I<sub>2</sub>O<sub>2</sub>Sr<sub>3</sub> in C2/m, #12 by r2SCAN+rVV10 → electron mass (along b) 0.50 m_e, electron mass (at 3° from c) 0.51 m_e, electron mass (at 3° from the normal to the bc plane) 0.86 m_e
CuO<sub>6</sub>RuSr in C2, #5 by HSE → theoretical band gap 1.07 eV
Au<sub>3</sub>Bi<sub>2</sub>Mg<sub>8</sub> in Cmmm, #65 by r²SCAN → plasma frequency 3.27 eV, rms Fermi velocity 6.60 ×10⁵ m/s, resistivity times mean free path 31.4 ×10⁻¹⁶ Ω m², lowest plasma frequency 2.96 eV, highest plasma frequency 3.63 eV, resistivity times mean free path along best axis 25.6 ×10⁻¹⁶ Ω m²
AuBaGa<sub>2</sub>Mg in Imm2, #44 by r²SCAN → states at the Fermi level per eV per atom of its element (Ba 5d) 0.70, states at the Fermi level per eV per atom of its element (Au 5d) 0.066, states at the Fermi level per eV per atom of its element (Ga 4s) 0.042, states at the Fermi level per eV per atom of its element (Ga 4p) 0.47
S<sub>6</sub>Sb<sub>2</sub>V<sub>3</sub> in P6<sub>3</sub>/mcm, #193 by r²SCAN → field gradient Vzz (Sb) 28.5 ×10²¹ V/m², field gradient's asymmetry (Sb) 0.02, quadrupole coupling size (Sb) 374 MHz, highest NQR line (Sb) 112 MHz, field gradient Vzz (V) -4.16 ×10²¹ V/m², field gradient's asymmetry (V) 0.49
C<sub>3</sub>Ga<sub>3</sub>Y<sub>2</sub>Zr<sub>4</sub> in C2/c, #15 by r²SCAN → states at the Fermi level per eV per atom of its element (Y 4d) 0.44, states at the Fermi level per eV per atom of its element (Zr 4d) 0.48, states at the Fermi level per eV per atom of its element (Ga 4s) 0.016, states at the Fermi level per eV per atom of its element (Ga 4p) 0.20, states at the Fermi level per eV per atom of its element (C 2p) 0.085
Ir2Sn3 in P63/mmc by r²SCAN → volume 20.6 Å³ per atom
C<sub>10</sub>H<sub>16</sub>Br<sub>2</sub>N<sub>2</sub>O<sub>2</sub>S in P-1, #2 by r2SCAN + spin-orbit coupling → valence spin splitting 0.00 meV, valence spin splitting coefficient α 0.00 eV Å, conduction spin splitting 0.00 meV, conduction spin splitting coefficient α 0.00 eV Å
NbSi<sub>2</sub>Zr<sub>2</sub> in P4/mbm, #127 by r²SCAN → bulk modulus 159 GPa
Ca2CuSi2 in C2/m by r²SCAN → field gradient Vzz (Cu) 3.31 ×10²¹ V/m², field gradient's asymmetry (Cu) 0.05, quadrupole coupling size (Cu) 17.6 MHz, highest NQR line (Cu) 8.81 MHz
Ir<sub>3</sub>Ta<sub>2</sub>Ti in Cmmm, #65 by r²SCAN → absorption of a small sphere in water (400 to 700 nm) 7.8 μm²/μm³, absorption of a small sphere in water (700 to 1350 nm) 7.1 μm²/μm³
As<sub>4</sub>Fe<sub>3</sub>O<sub>16</sub>Zn<sub>3</sub> in P2<sub>1</sub>/c, #14 by r2SCAN+U shifted to the HSE06 gap → theoretical onset above band gap 1.56 eV, onset of direct absorption at 10 per μm 5.11 eV, direct absorption at 589 nm 0.00 per μm, efficiency of an ideal solar cell 0.5 μm thick by direct absorption 1.3 %
Al<sub>4</sub>Ca<sub>2</sub>Cu<sub>3</sub>Ga in P-4m2, #115 by r²SCAN → absorption of a small sphere in water (400 to 700 nm) 22 μm²/μm³, absorption of a small sphere in water (700 to 1350 nm) 5.0 μm²/μm³
Ba2ZnScSe5 in Cmc21 by r2SCAN+rVV10 → mean Bader charge (Ba) 1.44 e, mean Bader charge (Zn) 0.76 e, mean Bader charge (Sc) 1.80 e, mean Bader charge (Se) -1.09 e
La2Rh2Al in Immm by r²SCAN → elastic constant (C44) 11.5 GPa, elastic constant (C55) 10.8 GPa, elastic constant (C66) 20.3 GPa
B<sub>12</sub>BaLa in P4/mmm, #123 by r²SCAN → mean Bader charge (Ba) 1.38 e, mean Bader charge (La) 1.81 e, mean Bader charge (B) -0.27 e
NiSi<sub>2</sub>Tm in Cmcm, #63 by r²SCAN → resistivity times mean free path along worst axis 21.1 ×10⁻¹⁶ Ω m²
Cr<sub>3</sub>KSe<sub>3</sub> in P6<sub>3</sub>/m, #176 by r²SCAN → hole mass (in the ab plane) 32 m_e, hole mass (along c) 2.2 m_e
IrSc<sub>2</sub>Zn<sub>16</sub> in R3m, #160 by r²SCAN → states at the Fermi level per eV per atom of its element (Sc 3d) 1.32, states at the Fermi level per eV per atom of its element (Ir 5d) 0.59, states at the Fermi level per eV per atom of its element (Zn 3d) 0.010
CaIr<sub>2</sub>P<sub>2</sub> in P3<sub>2</sub>21, #154 by r2SCAN + spin-orbit coupling → valence spin splitting 120 meV, conduction spin splitting 180 meV
C<sub>6</sub>Ti<sub>5</sub>V in C2/m, #12 by r²SCAN → colour CIELAB (L*) 75, colour CIELAB (a*) 1, colour CIELAB (b*) -3, colour CIELAB (C*) 3
Al<sub>3</sub>Cu<sub>2</sub>NiSc<sub>2</sub>Ti in Amm2, #38 by r²SCAN → volume 15.6 Å³ per atom
Bi<sub>3</sub>SbTe<sub>2</sub> in C2/c, #15 by r2SCAN+rVV10 (remark: elastically unstable) → density 8.52 g/cm³
C17H15NS in P21 by r2SCAN+rVV10 → mean Bader basin volume (C) 10.8 Å³, mean Bader basin volume (H) 6.5 Å³, mean Bader basin volume (N) 15.0 Å³, mean Bader basin volume (S) 26.0 Å³